At the MACE-MPA-0 (machine-learned potential) level, Ag4EuSb2 in No. 166 shows a lowest zone-centre optic mode frequency (negative when imaginary) of 45.93 cm⁻¹.
According to HSE06, La4N3 in Pm-3m has a lowest zone-centre optic mode frequency (negative when imaginary) of 93.17 cm⁻¹.
At the PET-OMat-S (machine-learned potential) level, Ga2Al5As2Sb5 in R3m (+1.2% uniaxial strain along [0001]) shows a lowest zone-centre optic mode frequency (negative when imaginary) of 29.11 cm⁻¹.
At the PET-OMAD-S (machine-learned potential) level, AuIn5Sc in No. 123 shows a lowest zone-centre optic mode frequency (negative when imaginary) of 49.59 cm⁻¹.
According to PET-MAD-S 1.6 (machine-learned potential), HfNNb2 in No. 129 (under biaxial strain of +1% in the (001) plane) has a lowest zone-centre optic mode frequency (negative when imaginary) of 66.40 cm⁻¹.
According to r²SCAN, GaS4Sb3Te2 in No. 8 (using the In3GaS4Te2 cell parameters) has a lowest zone-centre optic mode frequency (negative when imaginary) of 28.15 cm⁻¹.
According to MACE-MPA-0 (machine-learned potential), CoNi4Pd3 in No. 123 has a lowest zone-centre optic mode frequency (negative when imaginary) of 71.87 cm⁻¹.
According to PET-OMat-S (machine-learned potential), ordered ScTe0.5S0.5 in No. 160 (ε_biax = +2% in the (11-20) plane, all other strains zero) has a lowest zone-centre optic mode frequency (negative when imaginary) of 125.1 cm⁻¹.
According to r²SCAN, ordered In0.4Ga0.4Al0.2As in No. 44 (using the In2Ga2AlSb5 cell parameters) has a lowest zone-centre optic mode frequency (negative when imaginary) of 53.22 cm⁻¹.
At the r²SCAN level, CSi5Y8 in No. 82 (under biaxial strain of +1.2% in the (001) plane) shows a lowest zone-centre optic mode frequency (negative when imaginary) of 40.39 cm⁻¹.
According to r2SCAN+rVV10, SnTe in No. 62 has a lowest zone-centre optic mode frequency (negative when imaginary) of 21.11 cm⁻¹.
At the r²SCAN level, Sr2Pb4Sb3As in Cm shows a lowest zone-centre optic mode frequency (negative when imaginary) of 34.31 cm⁻¹.
According to HSE06, GeRu5 in No. 164 has a lowest zone-centre optic mode frequency (negative when imaginary) of -151.1 cm⁻¹.
At the GGA-PBEsol level, AuCuK2S2 in No. 12 shows a lowest zone-centre optic mode frequency (negative when imaginary) of 36.42 cm⁻¹, a ⟨ε∞⟩ of 5.194 and a directionally averaged long-wavelength refractive index of 2.279.
At the HSE06 level, RbMgBiBr6 in P312 shows a lowest zone-centre optic mode frequency (negative when imaginary) of 27.96 cm⁻¹.
At the GGA-PBEsol level, RbBa2TaO5 in Immm shows a lowest zone-centre optic mode frequency (negative when imaginary) of 52.84 cm⁻¹, a ⟨ε∞⟩ of 4.229, a mean κ_lat (T = 300 K) of 3.115 W/(m·K), a direction-averaged lattice contribution to the thermal conductivity at 300 K with every element isotopically pure of 3.122 W/(m·K) and a directionally averaged long-wavelength refractive index of 2.056.
According to GGA-PBEsol, GeNi2O4 in No. 227 (at a pressure of 16 GPa) has a lowest zone-centre optic mode frequency (negative when imaginary) of 169.0 cm⁻¹.
At the r²SCAN level, AuNaSnZn2 in No. 107 shows a lowest zone-centre optic mode frequency (negative when imaginary) of 64.54 cm⁻¹.
At the r²SCAN level, LiSe2Zr in No. 164 shows a lowest zone-centre optic mode frequency (negative when imaginary) of 143.7 cm⁻¹.
According to HSE06, InRh2Sn3 in No. 42 has a lowest zone-centre optic mode frequency (negative when imaginary) of 94.50 cm⁻¹.
At the GGA-PBEsol level, Rb4Na2AsP in P-6m2 shows a lowest zone-centre optic mode frequency (negative when imaginary) of 48.31 cm⁻¹.
According to GGA-PBEsol, Al3Nb2Pt in No. 65 has a lowest zone-centre optic mode frequency (negative when imaginary) of 68.52 cm⁻¹.
According to GGA-PBEsol, La6MoO12 in No. 148 (at a pressure of 2 GPa) has a lowest zone-centre optic mode frequency (negative when imaginary) of 85.99 cm⁻¹, a ⟨ε∞⟩ of 5.078, a directionally averaged long-wavelength refractive index of 2.253 and a birefringence Δn (ne − no) of -0.080.
According to PET-OMAD-S (machine-learned potential), AuTa4 in No. 69 (under biaxial strain of -1% in the (010) plane) has a lowest zone-centre optic mode frequency (negative when imaginary) of 33.09 cm⁻¹.
At the r²SCAN level, Ni6Sc4TiV in No. 12 shows a lowest zone-centre optic mode frequency (negative when imaginary) of 38.03 cm⁻¹.
According to GGA-PBEsol, CoSn2 in No. 140 has a lowest zone-centre optic mode frequency (negative when imaginary) of 104.4 cm⁻¹.
At the GGA-PBEsol level, Hf2CSe in P63/mmc shows a lowest zone-centre optic mode frequency (negative when imaginary) of 74.56 cm⁻¹, a basal-plane resistivity due to electron-phonon scattering at 300 K of 11.21 μΩ cm, a phonon contribution to the c-axis resistivity at 300 K of 18.27 μΩ cm, an electron-phonon coupling parameter of 0.121 and a conduction-electron mean free path at 300 K of 26.47 nm.
At the PET-OMat-S (machine-learned potential) level, Mg2Cd3S5 in R-3m shows a lowest zone-centre optic mode frequency (negative when imaginary) of 52.57 cm⁻¹.
According to PET-MAD-S 1.6 (machine-learned potential), La4Ga2N in I4/mmm has a lowest zone-centre optic mode frequency (negative when imaginary) of 37.37 cm⁻¹.
According to HSE06, CuMgO2 in No. 67 has a lowest zone-centre optic mode frequency (negative when imaginary) of -181.4 cm⁻¹.
At the PET-OMat-S+D3(BJ) (machine-learned potential) level, LiPbPtY in No. 216 shows a lowest zone-centre optic mode frequency (negative when imaginary) of 109.9 cm⁻¹.
According to r²SCAN, C49-Si2Ti has a lowest zone-centre optic mode frequency (negative when imaginary) of 199.0 cm⁻¹.